DFT results

lanthanum cerium nitride (LaCeN$_{2}$) (R$\bar{3}$m) / r²SCAN / formation energy per atom: -1.62 eV per atom
Ca5YGe3 (Cccm) / r²SCAN / formation energy per atom: -0.70 eV per atom
Zn$_{19}$Sn(CN$_{2}$)$_{20}$ (P1) / r²SCAN / formation energy per atom: -0.12 eV per atom
scandium titanium nitride (Sc$_{3}$Ti$_{3}$N$_{5}$) (P2$_{1}$/m) / r²SCAN / formation energy per atom: -1.91 eV per atom